Computed values

Compound & Space group & System & Functional & Result \\
\hline
In$_6$Al$_2$N$_5$P$_3$ & Cm & - & r²SCAN+SOC & density of states within about 0.4 eV of the Fermi level 0.028 states/eV per atom \\
(010) GaAlS$_2$Se surface & Cm & 11.2 Å film & PBEsol+D3(BJ) & ionization energy 6.07 eV \\
SnGeSi$_4$N$_8$ & I$\bar{4}$ & neutral Si$_{\mathrm{i}}$, 56-atom cell, from the pure elements & SevenNet-l3i5 (machine-learned potential) & formation energy 4.34 eV \\
Ta3Mo5 & I4mm & neutral Ta vacancy (next to 8 Mo and 6 Ta), 32-atom cell & DFT-r2SCAN & largest shift of a host atom 0.150 Å \\
(010) Si$_3$Ge$_2$Sn surface & Cm & 8.0 Å film, hydrogen-capped & PET-OMat-S (machine-learned potential) & surface energy relative to the bulk and H2 molecules 0.139 J/m² \\
W2TiSi2C5 & P3m1 & Ga substituting for Si (site 2 of 2), 1 in 8 & DFT-r2SCAN & lattice constant a 3.164 Å; lattice constant c 13.88 Å; mean distance from the doped site to its 4 nearest neighbours 2.057 Å; change in volume per atom 1.058 % \\
barium gold aluminum germanide (BaAuAl$_2$Ge) & I4mm & As$_{\mathrm{Ge}}$, 1 in 5 & DFT-HSE06 & density of states within about 0.4 eV of the Fermi level 0.260 states/eV per atom \\
Ta3Ru4Al & P4/mmm & - & DFT-PBEsol & density of states within about 0.4 eV of the Fermi level 0.611 states/eV per atom \\